Crystal	Symmetry	System	Theory	Remark	Result
Rb2LiPO4	Cmc21	conduction electrons	HSE06 + spin-orbit coupling	-	thermopower S with 1e+18 carriers/cm³ at 600 K -484 μV/K; thermopower S with 1e+19 carriers/cm³ at 600 K -288 μV/K; thermopower S with 1e+20 carriers/cm³ at 600 K -117 μV/K
zinc tantalate	Imm2	conduction electrons	r2SCAN + spin-orbit coupling	-	thermopower S with 1e+18 carriers/cm³ at 600 K -696 μV/K; thermopower S with 1e+19 carriers/cm³ at 600 K -498 μV/K; thermopower S with 1e+20 carriers/cm³ at 600 K -304 μV/K; thermopower S with 1e+21 carriers/cm³ at 600 K -121 μV/K
tetragonal lead titanium oxide	P4mm	hole carriers	r2SCAN + spin-orbit coupling	-	thermopower S with 1e+18 carriers/cm³ at 600 K 581 μV/K; thermopower S with 1e+19 carriers/cm³ at 600 K 383 μV/K; thermopower S with 1e+20 carriers/cm³ at 600 K 195 μV/K; thermopower S with 1e+21 carriers/cm³ at 600 K 62 μV/K
praseodymium monophosphide	Fm-3m	hole carriers	HSE06	-	thermopower S with 1e+18 carriers/cm³ at 600 K -6 μV/K; thermopower S with 1e+19 carriers/cm³ at 600 K -5 μV/K; thermopower S with 1e+20 carriers/cm³ at 600 K 2 μV/K; thermopower S with 1e+21 carriers/cm³ at 600 K 41 μV/K
Rb2LiVO4	Cmc21	conduction electrons	r2SCAN + spin-orbit coupling	The electrons are so heavy that they may hop rather than move in bands, which the calculation assumes	thermopower S with 1e+18 carriers/cm³ at 600 K -815 μV/K; thermopower S with 1e+19 carriers/cm³ at 600 K -617 μV/K; thermopower S with 1e+20 carriers/cm³ at 600 K -418 μV/K; thermopower S with 1e+21 carriers/cm³ at 600 K -220 μV/K
CsLaCdTe3	Cmcm	holes	r2SCAN + spin-orbit coupling	-	thermopower S with 1e+18 carriers/cm³ at 600 K 605 μV/K; thermopower S with 1e+19 carriers/cm³ at 600 K 409 μV/K; thermopower S with 1e+20 carriers/cm³ at 600 K 224 μV/K; thermopower S with 1e+21 carriers/cm³ at 600 K 79 μV/K
Cu2CdGeSe3S	Cm	conduction electrons	r2SCAN + spin-orbit coupling	The undoped crystal's own electrons and holes change the coefficient by 10 μV/K or more up to 10¹⁸ per cm³ at 600 K and up to 10¹⁹ at 900 K, and the second set's often at heavier doping and lower temperature too. Those values hang on the gap, and on giving electrons and holes the same relaxation time. r2SCAN usually makes a gap too narrow. HSE06 gives these bands a gap of 0.97 eV	thermopower S with 1e+18 carriers/cm³ at 600 K -199 μV/K; thermopower S with 1e+19 carriers/cm³ at 600 K -119 μV/K; thermopower S with 1e+20 carriers/cm³ at 600 K -78 μV/K
SrHI	P4/nmm	electrons	r2SCAN + spin-orbit coupling	-	thermopower S with 1e+18 carriers/cm³ at 600 K -589 μV/K; thermopower S with 1e+19 carriers/cm³ at 600 K -392 μV/K; thermopower S with 1e+20 carriers/cm³ at 600 K -206 μV/K; thermopower S with 1e+21 carriers/cm³ at 600 K -81 μV/K
strontium trisulfide	Aea2	hole carriers	r2SCAN + spin-orbit coupling	-	thermopower S with 1e+18 carriers/cm³ at 600 K 547 μV/K; thermopower S with 1e+19 carriers/cm³ at 600 K 350 μV/K; thermopower S with 1e+20 carriers/cm³ at 600 K 167 μV/K; thermopower S with 1e+21 carriers/cm³ at 600 K 51 μV/K
cristobalite-like GeSe2	I-42d	electrons	r2SCAN + spin-orbit coupling	-	thermopower S with 1e+18 carriers/cm³ at 600 K -594 μV/K; thermopower S with 1e+19 carriers/cm³ at 600 K -397 μV/K; thermopower S with 1e+20 carriers/cm³ at 600 K -208 μV/K; thermopower S with 1e+21 carriers/cm³ at 600 K -86 μV/K
Al5O3N3	Pmm2	hole carriers	HSE06 + spin-orbit coupling	-	thermopower S with 1e+18 carriers/cm³ at 600 K 757 μV/K; thermopower S with 1e+19 carriers/cm³ at 600 K 559 μV/K; thermopower S with 1e+20 carriers/cm³ at 600 K 359 μV/K; thermopower S with 1e+21 carriers/cm³ at 600 K 152 μV/K
Nd2Zn6Ge3	P-62m	holes	r2SCAN + spin-orbit coupling	The undoped crystal's own electrons and holes change the coefficient by 10 μV/K or more up to 10²⁰ per cm³ at 300 K, up to 10²¹ at 600 K and up to 10²¹ at 900 K, and the second set's often at heavier doping and lower temperature too. Those values, of which some even have their sign reversed, hang on the overlap, and on giving electrons and holes the same relaxation time. r2SCAN can close a real gap	thermopower S with 1e+18 carriers/cm³ at 600 K -16 μV/K; thermopower S with 1e+19 carriers/cm³ at 600 K -16 μV/K; thermopower S with 1e+20 carriers/cm³ at 600 K -12 μV/K; thermopower S with 1e+21 carriers/cm³ at 600 K 35 μV/K